compound  case  functional  remark  result
amorphous InGaZnO4  O atom (bonded to 1 In, 1 Ga and 2 Zn; 3.53 Å from the defect) at interstitial H (charge -1; as H on metal; nearest metals Ga at 1.6 Å, Zn at 2.9 Å, Ga at 3.2 Å, In at 3.2 Å and Ga at 3.3 Å)  LAK on r2SCAN geometries  such values missed their lab check; a learned potential made the glass; usually not the lowest form at this charge  C_Q (e²qQ/h) of ¹⁷O -3.31 MHz
amorphous In-Ga-Zn oxide (In:Ga:Zn = 4:2:3)  O atom (bonded to 2 In and 2 Zn; 3.36 Å from the defect) at interstitial H (charge +1; as a hydroxyl; nearest metals Zn at 2.5 Å, Zn at 2.7 Å, Zn at 2.8 Å, In at 2.9 Å and Ga at 3.6 Å)  r²SCAN  such values missed their lab check; a learned potential made the glass  C_Q (e²qQ/h) of ¹⁷O 3.83 MHz; EFG asymmetry parameter η 0.49
a-InGaZnO (In:Ga:Zn = 1:1:4)  O atom (bonded to 1 In, 1 Ga and 1 Zn; 2.44 Å from the defect) at interstitial H (charge -1; as a hydroxyl; nearest metals Zn at 2.4 Å, Zn at 2.4 Å, Ga at 3.1 Å, In at 3.4 Å and Ga at 3.4 Å)  r²SCAN  such values missed their lab check; a learned potential made the glass; metals trap two of the electrons, and in HSE06 such forms are almost never as stable as charge +1  C_Q (e²qQ/h) of ¹⁷O 4.62 MHz; EFG asymmetry parameter η 0.17
amorphous In-Ga-Zn oxide (In:Ga:Zn = 10:1:1)  O atom (bonded to 4 In; 2.74 Å from the defect) (the higher in coupling of 2 such) at an O vacancy holding one H (charge +1; as H on metal; the missing O was bonded to 4 In; nearest metals In at 2.2 Å, In at 2.2 Å, In at 2.3 Å, In at 2.3 Å and In at 3.4 Å)  HSE06 on r2SCAN geometries  such values missed their lab check; a learned potential made the glass  C_Q (e²qQ/h) of ¹⁷O 2.98 MHz